First-principles data

## ordered W0.5Mo0.5O3 (space group No. 99)
DFT (PBE) results
remark: doubtful: it includes the strain energy of another functional's geometry
energy relative to the P4/nmm order with 100% unlike pairs: -2.109 meV/atom